ordered inverse spinel dizinc stannate (P4₁22), erbium substitutional on zinc (ErZn), on the 4c site with 4 O neighbours at a mean 1.99 Å; HSE (remark: a further charge may be stable; this method missed its lab check); maximum stable charge state, q_max 1 e; lowest stable net charge 0.00 e
F at the Σ3 (111)[11̄0] symmetric tilt grain boundary of bcc Mo, one solute atom per 0.69 nm²; r²SCAN (remark: only its sign was checked against measurements); change in Griffith work of interfacial separation per solute atom (Rice-Wang, negative if embrittling), solute kept at the site where cleavage finds it -3.02 eV; segregation-induced change in ideal work of fracture per unit area, solute staying at its as-cleaved site -0.70 J m⁻²
aqueous complexation reaction [Ir(NH₃)₄(H₂O)₂]3+ + NH₃ = [Ir(NH₃)₅(H₂O)]3+ + H₂O; LC-ωPBE-D3(BJ)/SMD//B3LYP-D4 with no outer waters (remark: the same calculation in ωB97M-V/SMD missed its lab check; the method's mean absolute error on like measurements is 8.8 log units); lg K for complex formation at 25 °C 12.7
amorphous multicomponent oxide with In, Ga and Zn cations in a mole ratio of 2:1:1, O atom (bonded to 2 In and 1 Ga; 3.15 Å from the defect) at an O vacancy holding one H (charge -1; as H on metal; the missing O was bonded to 3 In and 1 Zn; nearest metals Zn at 1.9 Å, In at 2.2 Å, In at 2.2 Å, In at 2.8 Å and Zn at 3.5 Å); HSE06 on r2SCAN geometries (remark: such values missed their lab check; a learned potential made the glass; it may ionize in a larger cell; metals trap two of the electrons, and in HSE06 such forms are almost never as stable as charge +1); ¹⁷O QCC (C_Q) 5.28 MHz
bare Ru(0001), HfCl4 adsorbed on a full inhibitor layer of trichloro(propyl)silane (bound by Si(nPr)Cl3 → SiC3H7Cl* + 2 Cl*; 1.3 per nm²), 1.57 nm² cell; rev-vdW-DF2//r2SCAN+rVV10 (remark: not checked against measurements; the inhibitors move aside, over an unknown barrier); energy of molecular adsorption, with negative values meaning bound -1.99 eV
two-atom system of uncharged Be and V in free space, lowest electronic state found, relative to the separate atoms; scalar-relativistic CCSD(T) (remark: not checked against measurements); interaction energy at a separation of 0.3 Å 887.4 eV; interaction energy at a separation of 0.35 Å 608.4 eV; interaction energy at a separation of 0.4 Å 433.2 eV; interaction energy at a separation of 0.45 Å 319.4 eV; interaction energy at a separation of 0.5 Å 242.1 eV; interaction energy at a separation of 0.6 Å 145.4 eV
Si–N bond cleavage in Si(CH₂SiH₃)(OH)₂-NHSiH₃ (a cluster model of SiCN) by F⁻ in aqueous solution, 3 further explicit waters, etchant at 1 mol/L, associative path; ωB97M-V/SMD//B3LYP-D4 (remark: this method missed its lab check); reactant-complex free energy at 25 °C, referenced to the free reactants 21.9 kJ/mol; Gibbs free energy change at 25 °C from the separated reactants to transition state 1 (Si-F bond-forming step) 47.1 kJ/mol; relative free energy ΔG of the adduct IM1 at 25 °C (separated reactants taken as zero) 40.5 kJ/mol; relative Gibbs energy of TS2 (hydrogen transfer, 25 °C, separated reactants as zero) 80.5 kJ/mol; Gibbs free energy of the second intermediate (adduct) relative to the separated reactants at 25 °C 66.1 kJ/mol; Gibbs free energy change from the separated reactants to the product complex at 25 °C 7.0 kJ/mol
dissociation of adsorbed SiH(CH₃)₂ into adsorbed Si(CH₃)₂ and H on Cu(111); rev-vdW-DF2; r(Si···H) of the scissile bond in the transition structure 2.21 Å; magnitude of the TS imaginary frequency with the slab atoms held fixed 565 cm^-1; net QTAIM charge on the adsorbate in the transition state 0.10 e; ZPE(TS) − ZPE(reactant state) -0.10 eV
an isolated pair of neutral S and As atoms, lowest electronic state found, positive if the As end is positive; scalar-relativistic r2SCAN; permanent dipole moment (PDM) at R = 1.1 Å -0.73 D; permanent dipole moment (PDM) at R = 1.2 Å -0.81 D; permanent dipole moment (PDM) at R = 1.3 Å -0.76 D; permanent dipole moment (PDM) at R = 1.4 Å -0.60 D; permanent dipole moment (PDM) at R = 1.5 Å -0.37 D; permanent dipole moment (PDM) at R = 1.6 Å -0.09 D
amorphous HfO₂ with 6.7×10¹⁴ OH/cm², (cyclopentadienyl)tris(dimethylamido)hafnium adsorbed on a full inhibitor layer of trichloro(propyl)silane (bound by Si(nPr)Cl3 + H* → SiC3H7Cl2* + HCl; 2.5 per nm²), 1.19 nm² cell; transition-state theory on rev-vdW-DF2//r2SCAN+rVV10 (remark: not checked against measurements; one patch of a glass that a learned potential made; with estimated vibrations); lg(k_des/s⁻¹), molecular desorption, T = 150 °C 11.7
the aqueous cleavage of the Si-H bond of SiH(SiH3)2-H (a cluster model of silicon) by H2F3⁻, 3 further explicit waters, etchant at 1 mol/L, associative path; ωB97M-V/C-PCM//B3LYP-D4 (remark: this method missed its lab check; the change with temperature is unreliable); log10 of the reaction rate per bond in 1/s from the Eyring equation at 80 °C with 1 M etchant -1.9
SiGe (F-43m) with In on 0.926% of the Ge sites (2.2×10²⁰ cm⁻³), ordered alloy, periodic array of neutral dopants, at the undoped r2SCAN lattice, no spin-orbit coupling; LAK on r2SCAN geometries (remark: not checked against measurements); hole Fermi energy (Ev − EF) with the acceptors replaced by host atoms and their holes compensated by jellium 0.134 eV
ordered Hf₀.₅Zr₀.₅O₂ (Pc), nitrogen–vacancy defect pair (NO–VO), polar orthorhombic phase, Hf and Zr in alternate (001) planes, charge 0, spin 1/2, on the O site with 1 Hf and 2 Zr at a mean 2.11 Å and the O site with 2 Hf and 2 Zr at a mean 2.19 Å, about C1 symmetry, nucleus: O with 2 Zr at 2.06 to 2.13 Å and 1 Hf at 2.14 Å, 2.13 Å from the atom with the most spin; HSE; principal component of A(¹⁷O) with the smallest absolute value -4.70 MHz; ¹⁷O HFC principal value Aii (second largest in magnitude) -4.86 MHz; largest-magnitude principal value of the ¹⁷O hyperfine tensor -13.9 MHz; A_iso^core(¹⁷O) 2.09 MHz
rutile germanium oxide (P4₂/mnm), titanium substitutional on germanium (TiGe), in its lowest form at each charge; HSE (remark: the supercell may bias an open shell's anisotropy; not checked against measurements); (0/-1) charge transition level above the VBM at -1.5% hydrostatic volume change 3.659 eV; (0/-1) charge transition level above the VBM at +1.5% hydrostatic volume change 3.531 eV; (0/-1) charge transition level above the VBM at -2% biaxial strain in the (001) plane 3.666 eV; (0/-1) charge transition level above the VBM at +2% biaxial strain in the (001) plane 3.561 eV; CTL (0/-1) referenced to the valence band edge at -1% strain, uniaxial loading along [100] 3.608 eV; CTL (0/-1) referenced to the valence band edge at +1% strain, uniaxial loading along [100] 3.594 eV
a-In-Zn-O (cation ratio In:Zn = 1:1), In atom (bonded to 5 O at 2.05 to 2.34 Å), defect-free, quenched sample 1; HSE06 on r2SCAN geometries (remark: such values missed their lab check, which had only other elements; a learned potential made the glass); ¹¹⁵In C_Q -301 MHz
beta-trisilicon tetranitride (P6₃/m), zinc substitutional on silicon (ZnSi), net spin 1 μB at charge -1 and 0 μB at charge -2; HSE (remark: from an extrapolated curve; such barriers missed their lab check, and real ones can be far lower); height of the crossing point above the initial-state minimum in the configuration coordinate diagram, hole capture at q = -2 0.26 eV
amorphous SiO₂ with 4.1×10¹⁴ OH/cm², reaction O-H* + MoO2Cl2 → O-MoO2Cl* + HCl at a full inhibitor layer of acetic acid (bound by AcOH + OH* → C2H3O2* + H2O; 3.4 per nm²), less one molecule per cell,, 1.45 nm² cell, gas at 10 Pa; transition-state theory on HSE06-D3(BJ)//r2SCAN+rVV10 (remark: not checked against measurements; an unconfirmed saddle; one patch of a glass that a learned potential made; the separated products may be too high; the slab has a lower form; with estimated vibrations); log10 of the net rate per site in s⁻¹ at 250 °C, ignoring competing reactions 0.3; log10 of the net rate per site in s⁻¹ at 400 °C, ignoring competing reactions 0.1; log10 of the net rate per site in s⁻¹ at 550 °C, ignoring competing reactions 0.0
amorphous-phase InGaZnO₄, Ga atom (neighbours O at 1.82, 1.82, 1.86 and 1.87 Å; nearest metal Zn at 3.05 Å; 2.47 Å from the defect) at interstitial H (charge +1; as a hydroxyl; nearest metals Ga at 2.5 Å, Zn at 2.5 Å, Zn at 2.5 Å, Zn at 2.6 Å and Ga at 3.0 Å); r2SCAN ΔSCF (remark: not checked against measurements; a learned potential made the glass; without the cell's charged background, about 0.2 eV higher per unit of positive charge); Ga 2p core-level shift (CLS) from the mean Ga binding energy in the pristine film 0.37 eV
free-standing TiO₂(110) thin film (rutile, P42/mnm, 4 cation layers), 2×1 cell, with 2 H2O taken up on each face per 38 Å² cell; r2SCAN+rVV10 (remark: not checked against measurements); surface stress along the 5.90 Å cell edge (tensile positive) 1.07 N/m; surface stress τ transverse to the 5.90 Å unit-cell edge (τ > 0 tensile) 1.73 N/m; absolute in-plane shear surface stress parallel to the 5.90 Å cell edge 0.08 N/m
oxygen vacancy (V_O) in amorphous indium gallium zinc oxide with In:Ga:Zn = 2:1:2; HISS (remark: a learned potential made the glass; leaves out levels buried in the valence band; some of its traps are shallow in r2SCAN, and may ionise in a larger cell); standard deviation over sites of the occupied Kohn-Sham defect level, charge 0 0.45 eV
one Ru atom on free-standing pristine monolayer 1H-WSe2, at 4% biaxial tension, where it lands, in a periodic sheet of 81 atoms; HSE06+rVV10 on r2SCAN+rVV10 geometries; highest occupied level relative to vacuum on the atom side -5.07 eV; LUMO energy relative to the vacuum level on the atom's side -4.01 eV
O-site F in amorphous In-Ga mixed oxide ([In]:[Ga] = 3:1), at an O site originally bonded to In at 2.06 Å, In at 2.07 Å, In at 2.10 Å; HSE06 (relaxed in HSE06) (remark: a learned potential made the glass; not checked against measurements; one site in one model); (+1/-1) charge transition level below the CBM -0.97 eV
nickel monoaluminide (NiAl) (Pm3̄m), titanium substitutional on nickel (TiNi); RPBE (remark: not checked against measurements; it's magnetic in only some functionals); ΔEf relative to the most stable Ti site (Ni-rich limit set by E_f = 0 for a native defect) 2.32 eV; ΔEf relative to the most stable Ti site (Al-rich limit set by E_f = 0 for a native defect) 0.50 eV; E_f − E_f,min for Ti sites at mid-range chemical potentials 1.41 eV
gas-phase reaction TaCl5 → TaCl4 + Cl; a collision-limit estimate on r2SCAN-D4//PBE0-D3(BJ) (remark: not checked against measurements); common logarithm of an upper bound on the high-pressure-limit rate constant in s⁻¹ at 200 °C -22.6; common logarithm of an upper bound on the high-pressure-limit rate constant in s⁻¹ at 300 °C -15.6; common logarithm of an upper bound on the high-pressure-limit rate constant in s⁻¹ at 400 °C -10.7